{"compound": "Na2Ca3Si3O10", "space_group": "C2/c, #15", "method": "r2SCAN meta-GGA", "dimensionless Fröhlich coupling strength for electrons": 2.42, "electron polaron binding energy [meV]": 164, "polaronic electron mass [mₑ]": 0.79, "average LO phonon energy [meV]": 66}
{"compound": "CsAl(NH2)4", "space_group": "P4/n", "method": "r2SCAN+rVV10 and r2SCAN", "dimensionless Fröhlich coupling strength for electrons": 3.15, "electron polaron binding energy [meV]": 117, "polaronic electron mass [mₑ]": 0.79, "Fröhlich α (holes)": 14.0, "average LO phonon energy [meV]": 36}
{"compound": "double perovskite Sr2YBiO6", "method": "r2SCAN meta-GGA", "dimensionless Fröhlich coupling strength for electrons": 2.36, "electron polaron binding energy [meV]": 138, "polaronic electron mass [mₑ]": 1.0, "average LO phonon energy [meV]": 57}
{"compound": "Se2O2F2", "space_group": "C2, #5", "method": "r2SCAN+rVV10 and r2SCAN", "dimensionless Fröhlich coupling strength for electrons": 3.65, "electron polaron binding energy [meV]": 155, "Fröhlich α (holes)": 2.75, "polaron binding energy E_p (holes) [meV]": 118, "effective mass of the hole polaron [mₑ]": 1.7, "average LO phonon energy [meV]": 42}